PBEsol predicts that tetragonal CrTiN2 [P4/mmm, #123] (biaxial ε∥ = +1.2%, (110) plane) has a net magnetic moment μ of 0.6 μB per atom.
PBE gives orthorhombic Hg2MnGe2 [Fmmm, #69] (remark: not the ground state) a net magnetic moment μ of 0.2 μB per atom.
PBEsol predicts that a 2D sheet of CrVCl6 (in-plane uniaxial ε = -1%, ⊥ shortest lattice translation) has a net magnetic moment μ of 0.6 μB per atom.
LDA gives orthorhombic VAsCl [Amm2, #38] a net magnetic moment μ of 0.0 μB per atom.
optB88-vdW gives rhombohedral CoIr [R-3m, #166] a net magnetic moment μ of 0.0 μB per atom.
HSE03 gives Cs2ReCl6 [Fm-3m] a net magnetic moment μ of 0.3 μB per atom.
PBE gives a 2D sheet of NiO (in-plane uniaxial ε = -0.8%, ⊥ shortest lattice translation) a net magnetic moment μ of 0.6 μB per atom.
WC predicts that rhombohedral BiRu2LaO6 [R32, #155] has a net magnetic moment μ of 0.2 μB per atom.
PBE predicts that orthorhombic NiPdPtFe [Pmmm, #47] (biaxial ε∥ = -3%, (010) plane) has a net magnetic moment μ of 1.1 μB per atom.
PBE predicts that tetragonal Cu2Ni2Rh [I4/mmm, #139] (cell parameters taken from CoNi2Cu2) has a net magnetic moment μ of 0.2 μB per atom.
PBE+U predicts that orthorhombic Co2RbF6 [Imma, #74] has a net magnetic moment μ of 0.1 μB per atom.
revPBE gives CuCo2O4 [R3m] a net magnetic moment μ of 0.1 μB per atom.
PBE gives antiperovskite MgCCo3 a net magnetic moment μ of 0.2 μB per atom.
PBEsol gives hexagonal Mn2Sr3Ba3N6 [P-6, #174] (biaxial ε∥ = +3%, (0001) plane) a net magnetic moment μ of 0.1 μB per atom.
optB88-vdW predicts that Ca3TiCAs2 [P-6m2] has a net magnetic moment μ of 0.2 μB per atom.
r2SCAN gives tetragonal Pd5PtMn2 [P4/mmm, #123] a net magnetic moment μ of 1.2 μB per atom.